First-principles data

Compound, Symmetry, Functional, Electron mean free path at 300 K [nm]
Zr3CS2, R-3m, "phonons alone in PBEsol, at 300 K", 19.1
Li3In2, "R-3m, rhombohedral", "phonons alone in r²SCAN, at 300 K", 14.9
TcRh3, "P-3m1, trigonal", "phonons alone in PBEsol, at 300 K", 5.5
Au3Cd, "I4/mmm, tetragonal", "phonons alone in PBEsol, at 300 K", 18.3
Mg2OsSi, "P6_3/mmc, hexagonal", "phonons alone in PBEsol, at 300 K", 4.4
ZrZnGa2, P4/mmm, "phonons alone in PBEsol, at 300 K", 15.1
TiVGaC, "P-6m2, hexagonal", "phonons alone in PBEsol, at 300 K", 6.4
Zr6CoBi2, "P-62m, hexagonal", "phonons alone in PBEsol, at 300 K", 3.0
YSn2, "Cmcm, orthorhombic", "phonons alone in PBEsol, at 300 K", 8.5
Ca2MgPd3, "R-3m, rhombohedral", "phonons alone in PBEsol, at 300 K", 21.5
Zr2Sn, P63/mmc, "phonons alone in r²SCAN, at 300 K", 12.4
V2Os, "I4/mmm, tetragonal", "phonons alone in PBEsol, at 300 K", 10.5
Ni2Ga3, P-3m1, "phonons alone in PBEsol, at 300 K", 19.0
ScIrH, "Pmma, orthorhombic", "phonons alone in PBEsol, at 300 K", 13.2
LiNi2Si, "Fm-3m, cubic", "phonons alone in PBEsol, at 300 K", 13.9
Ni3Pd3Ge2Si, "P-62m, hexagonal", "phonons alone in PBEsol, at 300 K", 11.7
LaPd2Al3, "P6/mmm, hexagonal", "phonons alone in PBEsol, at 300 K", 8.5
LiCu3Zn2, P-3m1, "phonons alone in PBEsol, at 300 K", 14.0
LaPtGe2, "Cmcm, orthorhombic", "phonons alone in r²SCAN, at 300 K", 6.5
NaPd3HgS2, R-3m, "phonons alone in PBEsol, at 300 K", 18.2
Zr6RuBi2, "P-62m, hexagonal", "phonons alone in r²SCAN, at 300 K", 1.4
TiP-type HfAs, -, "phonons alone in r²SCAN, at 300 K", 8.0
SrRh2Si2, "I4/mmm, tetragonal", "phonons alone in PBEsol, at 300 K", 14.0
LaPdCd2, "Cmcm, orthorhombic", "phonons alone in PBEsol, at 300 K", 7.9
Li3PdTl2, "P4/mmm, tetragonal", "phonons alone in PBEsol, at 300 K", 9.5
LaRu2GaGe, "I4mm, tetragonal", "phonons alone in PBEsol, at 300 K", 6.7
YH, "P-3m1, trigonal", "phonons alone in PBEsol, at 300 K", 9.8
Sc3CS2, P-3m1, "phonons alone in PBEsol, at 300 K", 8.5
CaTh3As4, "Pm-3m, cubic", "phonons alone in PBEsol, at 300 K", 12.2
SrSnP, "P4/nmm, tetragonal", "phonons alone in PBEsol, at 300 K", 7.6
anti-CdI2-type Ag2F, -, "phonons alone in PBEsol, at 300 K", 16.9
CsCl-type ScAl, -, "phonons alone in PBEsol, at 300 K", 13.0